First-principles data

Within HSE06 hybrid DFT, Pd on Hf's site in monoclinic HfO2 (P21/c) (charge +1, spin 1/2, about C1 symmetry, nucleus: O with 1 Pd at 1.97 Å and 3 Hf at 2.16 to 2.30 Å, 3.97 Å from the atom with the most spin) is found to have a local p-channel spin population (PAW-sphere projection) of -0.009 electrons.

The nitrogen–yttrium complex (NO–YZr) in ZrHfO4 (Pc) (polar orthorhombic phase, Hf and Zr in alternate (001) planes, charge +1, spin 1/2, on the O site with 2 Hf and 1 Zr at a mean 2.11 Å, about C1 symmetry, nucleus: O with 2 Zr at 2.04 to 2.12 Å and 1 Hf at 2.20 Å, 2.61 Å from the atom with the most spin) was studied in HSE06 hybrid DFT, where its local p-channel spin population (PAW-sphere projection) equals 0.022 electrons.

Within HSE06 hybrid DFT, the nitrogen–vacancy complex (NO–VAl) in θ-Al2O3 (C2/m) (charge -1, spin 1/2, on the Al site with 4 O at a mean 1.77 Å and the O site with 3 Al at a mean 1.79 Å, about C1 symmetry, nucleus: O with 3 Al at 1.76 to 1.89 Å, 3.12 Å from the atom with the most spin) (remark: this charge is never the stable one) is found to have a local p-channel spin population (PAW-sphere projection) of 0.011 electrons.

Within HSE06 hybrid DFT, Ni on Zr's site in monoclinic ZrO2 (P21/c) (charge +2, spin 1, about C1 symmetry, nucleus: O with 3 Zr at 2.15 to 2.23 Å, 2.57 Å from the atom with the most spin) (remark: a lower, rearranged state exists) is found to have a local p-channel spin population (PAW-sphere projection) of 0.652 electrons.